Calculated properties

SnCSi2O8 (C2); MACE-MPA-0 (machine-learned potential); compression modulus 33 GPa
K₂HF (P4/mmm, no. 123), ε_biax = +3% in the (110) plane, all other strains zero; PBEsol; softest optical mode frequency at q = 0 (negative if unstable) 85.82 cm^-1; average high-frequency dielectric constant 2.365; static refractive index n(0) averaged over directions 1.538
Mg₂ZnO₃ (C2/m, no. 12), -2% equibiaxial strain in (001); PBEsol; lattice parameter a 9.731 Å; b 2.934 Å; lattice constant c 8.552 Å; ρ 4.853 g/cc; average distance from each atom to its closest neighbor 2.075 Å; distance from zinc to the closest atom in its first coordination shell 2.091 Å
LaScB₂Se₆ (R3̄, no. 148); PBEsol; directional harmonic mean hole mass ⟨1/mh*⟩⁻¹ 0.494 m_e